Simulation summary

## Sn$_{3}$Se$_{4}$ [C2/m]
HSE06 results
calculated E$_{gap}$: 0.00 eV

## In$_{3}$Ga$_{5}$P$_{2}$As$_{6}$ [R3m], +2.4% shear strain between [1-100] and [0001]
GW (G0W0@r2SCAN) results
calculated E$_{gap}$: 0.77 eV

## hafnium orthosilicate [P6$_{3}$mc], on the lattice of TiSiO4
HSE06 results
calculated E$_{gap}$: 6.46 eV
measured: unstrained HfSiO4 (amorphous): band gap = 6.0 eV

## CuCoPd$_{2}$As$_{2}$ [P$\bar{4}$m2]
TM results
calculated E$_{gap}$: 0.00 eV

## CsKSb$_{2}$SSe$_{3}$ [P1], -1.5% biaxial strain in the (001) plane
TASK results
calculated E$_{gap}$: 2.57 eV

## Ba$_{2}$GeTe$_{4}$ [P2$_{1}$/m]
DD-PBE0 results
calculated E$_{gap}$: 1.36 eV

## NaAgCdSiTe$_{4}$ [I$\bar{4}$], on the lattice of NaAgZnSiTe4
TASK results
calculated E$_{gap}$: 2.46 eV

## Rb$_{2}$SrMgBi$_{2}$ [P$\bar{4}$m2], on the lattice of Cs2SrMgBi2
LDA (VWN) results
calculated E$_{gap}$: 0.23 eV